DFT results

With a collision-limit estimate on PBE0-D3(BJ), we obtain for the gas-phase reaction Pb(OH) → Pb + OH (remark: not checked against measurements; spin-orbit coupling is treated only roughly) a log10 of an upper bound on the high-pressure rate constant in s⁻¹ at 200 °C of -14.1, a log10 of an upper bound on the high-pressure rate constant in s⁻¹ at 300 °C of -9.1 and a log10 of an upper bound on the high-pressure rate constant in s⁻¹ at 400 °C of -5.5.

With HISS, we obtain for an interstitial F atom (F(i)) in monoclinic hafnium oxide (net spin 1 μB at charge 0 and 0 μB at charge -1, in a metastable form at charge 0) (remark: the host also self-traps holes; such values missed their lab check) a vertical PL energy, valence band hole captured by the defect at q = -1 of 0.14 eV and a vertical valence-band-to-defect transition energy, initial charge 0 of 3.53 eV.

Calculations on the Σ5 (310)[001] symmetric tilt grain boundary in θ-CuAl2 with r²SCAN + Landauer transport (remark: this method missed its lab check on pure metals' clean boundaries; may include another fault beside the boundary) yield a RA of 0.503 fΩ m², a 1 − T̄ (T̄ = mean electron transmission probability) of 31.8 % and a Landauer conductance per unit area of 0.6322 ×10¹⁵ S/m².

With rev-vdW-DF2, we obtain for C2H5 adsorbed on Si-terminated Mo5Si3(110) a shortest C-Si distance (adsorbate C, surface Si) of 1.93 angstrom, an intra-adsorbate C–H bond length of 1.10 angstrom and a C–C bond distance in the adsorbate of 1.53 angstrom.